Computed values

crystal & case & theory & remark & result \\
\hline
P-3m1 hexagonal La$_2$O$_3$ (0001) film, free-standing, 4 cation layers & Cl-substituted ending, 1 times 2 Cl in place of one O, per face per 53 Å² cell, 2×2, hkl relative to a 3.9 Å × 3.9 Å × 6.1 Å cell & r²SCAN+rVV10 & not checked against measurements; the film left that phase as it relaxed, and what it became depends on the search & average cation Bader charge in cation layer 1 from the surface (averaged over both surfaces) 2.08 e; average cation Bader charge in cation layer 2 from the surface (averaged over both surfaces) 2.07 e \\
substrate-free HfO$_2$ film with a thickness of 2 cation layers, cut parallel to the (001) plane of the polar Pca21 crystal & polar axis ∥ c, double-sided H$_2$O adsorption at 2 per 26 Å² per face & r²SCAN+rVV10 & not checked against measurements; it may have no barrier to the lower form; only metastable & mean cation q$_{Bader}$ (cation layer 1 from the +P face) 2.66 e; mean cation q$_{Bader}$ (cation layer 2 from the +P face) 2.70 e \\
free-standing Hf$_{0.5}$Zr$_{0.5}$O$_2$ slab (parent phase: monoclinic P21/c, orientation: (111), cation layers: 5) & 3 NH$_3$ adsorbed on each side of the slab per 49 Å² cell, alternating Hf and Zr cation planes & r²SCAN+rVV10 & not checked against measurements & average cation Bader charge in cation layer 1 from the surface (averaged over both surfaces) 2.63 e; average cation Bader charge in cation layer 2 from the surface (averaged over both surfaces) 2.66 e; average cation Bader charge in cation layer 3 from the surface (averaged over both surfaces) 2.66 e \\
isolated GeO$_2$(100) slab of 6 cation planes built from the α-PbO$_2$-like Pbcn phase & indexed in a 4.3 × 5.3 × 4.8 Å basis, double-sided HF adsorption, 1 per side per 25 Å² cell & r²SCAN+rVV10 & not checked against measurements & average cation Bader charge in cation layer 1 from the surface (averaged over both surfaces) 2.54 e; average cation Bader charge in cation layer 2 from the surface (averaged over both surfaces) 2.58 e; average cation Bader charge in cation layer 3 from the surface (averaged over both surfaces) 2.59 e \\